First-principles data

According to r²SCAN, a neutral Zr vacancy (V$_{Zr}$) (site 1 of 2) in HfZrC$_2$ (P$\bar{3}$m1) (cell size N$_{atoms}$ = 36) has an average displacement of first-nearest-neighbor atoms away from the defect site of 0.135 Å and a max. displacement of host atoms of 0.140 Å.
At the HSE06 level, a slab cut parallel to the (110) plane of Ca$_3$Pd$_2$Au (thickness t ≈ 7 Å) shows an average DOS within approximately ±0.2 eV of the Fermi level of 0.264 states/eV per atom.
At the vdW-DF2 level, the (11$\bar{2}$0) surface of BaSrZn$_2$SiSn (P3m1) (6.7 Å slab) shows a work function of 3.1 eV.
At the r2SCAN+D3(BJ) level, an Al-for-In substitution (Al$_{In}$) (4-fold site) in In$_2$Te$_3$ (P1) (site fraction 1/14) shows an average bond length at the dopant site (4 nearest neighbors) of 2.654 Å and a relative change in volume per atom of -0.689 %.
According to optB88-vdW, a 2D form of TaWS$_3$Te (Cm) (2-layer slab) has a cleavage energy E$_{cl}$ of 0.5 J/m2.
At the r²SCAN level, NbV2 (P63/mmc) shows a lattice parameter a of 5.093 Å, a cell parameter along the c axis of 8.052 Å, a crystallographic density D$_x$ of 7.154 g cm⁻³, an avg. NN distance r$_{NN}$ of 2.636 Å and a min. internuclear distance of 2.506 Å.
According to DD-PBE0, an As-for-S substitution (As$_{S}$) (site 6 of 8) in CdZn$_7$S$_8$ (Pm) (site fraction 1/16) has a computed energy separation between the highest filled and lowest empty states of 0.000 eV.
At the r2SCAN+SOC level, Hg substituting for Ga in Mg3Ru3Ga2B (P31m) (1 in 6) shows an average DOS within approximately ±0.4 eV of the Fermi level of 0.577 states/eV per atom.
According to r²SCAN, VIr$_2$Se$_6$ (C2/m) has an average nearest-neighbor distance around Se (CN = 3) of 2.483 Å.
At the r2SCAN+D3(BJ) level, a 2D form of PuI$_3$ (Cmcm) (1-layer) shows a magnetic moment of 1.2 μB/atom.
At the r²SCAN level, a neutral Ca vacancy (V$_{Ca}$) in Ca$_2$Ga$_7$Ge (P$\bar{4}$m2) (cell size N$_{atoms}$ = 30) shows an average DOS within approximately ±0.4 eV of the Fermi level of 0.241 states/eV per atom.
At the EAM (force field) level, TaPtNiCu (I$\bar{4}$m2) shows a compression modulus of 199 GPa.
According to r2SCAN+D4, Na$_3$Sr$_3$Sb$_2$Bi (P$\bar{6}$2m) has an electron band mass of 0.16 m_0.
At the r²SCAN level, the (11-20) surface of BaPtZnIn (R3m) (4.5 Å film) shows a work function of 2.8 eV.
At the PBEsol level, Nb$_2$GaC (R3m) shows an average DOS within approximately ±0.4 eV of the Fermi level of 0.361 states/eV per atom.
According to HSE06, a neutral Rh vacancy in La3Rh2 (R-3) (30-atom cell, Rh-rich) (remark: doubtful: it includes the strain energy of another functional's geometry) has a formation energy of 1.9 eV.
At the HSE06 level, the (1 1 0) surface of Tl$_2$ReCl$_2$Br$_4$ (C2/m) (11.5 Å slab) (remark: not the ground state) shows an avg. NN distance r$_{NN}$ of 2.634 Å, a slab thickness between the outermost nuclei of 9.108 Å and a min. internuclear distance of 2.345 Å.
At the PBEsol level, a Ga-for-Co substitution (Ga$_{Co}$) in WMoRu$_5$Co (Amm2) (site fraction 1/4) shows a substitutional energy of -0.3 eV.
At the PBEsol level, a neutral Ca vacancy (V$_{Ca}$) (11-fold site) in Ca$_2$PtGe$_2$ (C2/m) (pure-element reservoirs, 30-atom supercell) shows a formation energy of 3.2 eV.
According to HSE06, Mg$_5$Pd$_4$In$_4$ (I4/m) has an average DOS within approximately ±0.4 eV of the Fermi level of 0.237 states/eV per atom.
At the r²SCAN level, a Zn-for-Pt substitution (Zn$_{Pt}$) in Nb$_2$Mn$_3$Pt (R$\bar{3}$m) (site fraction 1/4) shows a substitutional energy of 1.0 eV.
According to LDA, neutral antisite Al on the As sublattice (Al$_{As}$) (site 7 of 7) in In$_4$GaAl$_2$As$_7$ (P1) (cell size N$_{atoms}$ = 28) (remark: doubtful) has a total spin magnetic moment of the cell of 0.206 Bohr magnetons and a maximum local spin moment of 0.015 Bohr magnetons.
According to rVV10+SOC, Li6UO6 (R-3m) has a computed E$_g$^dir of 1.860 eV.
At the PBEsol+DMFT level, Cr$_2$MoS$_2$Se$_4$ (P3m1) shows a maximum dynamically screened moment of a d shell in the paramagnetic state of 0.161 Bohr magnetons and a largest unscreened (instantaneous) d-shell local moment of 2.088 Bohr magnetons.
At the MACE-MPA-0 (machine-learned potential) level, Ni substituting for Pd in SrMg4Pd2 (P42/mnm) (1 in 8) shows a substitutional energy of 1.4 eV.
At the PBEsol level, Sc$_6$As$_2$SeS$_3$ (C2) shows a compression modulus of 99 GPa.
At the HSE06 level, the (010) surface of V3C (Pnma) (13.1 Å film) shows an average DOS within approximately ±0.2 eV of the Fermi level of 0.528 states/eV per atom.
According to r²SCAN, the (1 1 0) surface of Hf$_2$ZnIn (P4/mmm) (8.5 Å slab) has a surface energy σ of 1.6 J/m2.
At the rVV10 level, AsP (R$\bar{3}$m) shows an average DOS within approximately ±0.2 eV of the Fermi level of 0.138 states/eV per atom.
According to PBEsol, NiHfAs$_2$ (Pnma) has a wavenumber of the lowest-lying optical phonon at the Brillouin zone centre (negative if imaginary) of 51.10 1/cm.
According to mBEEF, the neutral Zr self-interstitial (Zr$_{i}$) in Sc$_2$ZrGaN (P4/mmm) (pure-element reservoirs, 30-atom supercell) (remark: doubtful: it includes the strain energy of another functional's geometry) has a formation energy of 4.0 eV.
According to MACE-MPA-0 (machine-learned potential), K$_2$HgSeTe (P2$_1$/m) has a wavenumber of the lowest-lying optical phonon at the Brillouin zone centre (negative if imaginary) of 21.82 1/cm.